Computed values

wurtzite gallium nitride in P63mc, No. 186, P-vacancy pair (P_N–Va_Ga), charge -3, Cs symmetry | PBEsol at r2SCAN's lattice | ⟨d(P–Ga)⟩ over 3 Ga neighbors of the defect P 2.251 Å